Calculated properties

At the rev-vdW-DF2 level, the band of the skeletal bend at N bonded to two C and Si (mixed with the motion of the slab's own bonds; skeletal bend at Si bonded to N and three Si; the lower in wavenumber of 2 such; one mode per cell) at the reacting site after the step Hf(NEtMe)4 → Hf(NEtMe)3* + NEtMe* on bare buckled-dimer Si(100)-p(2×2) surface (1.2 nm² cell) (remark: the product may have lower forms; less sure, as it couples to atoms that were held) shows a harmonic wavenumber of 362 cm-1.

At the rev-vdW-DF2 level, the band of the Si-O stretch of OH bonded to Si (mixed with the bend of OH bonded to Si; motion of the slab's own bonds; one mode per cell) at the reacting site after the step O-H* + SiCl4 → O-SiCl3* + HCl on OH-terminated amorphous SiO2 (4.1 OH nm⁻²) (1.5 nm² cell) (remark: such values missed their lab check in r2SCAN+rVV10; one small patch, and a learned potential made the glass; the product may have lower forms) shows a harmonic wavenumber of 879 cm-1.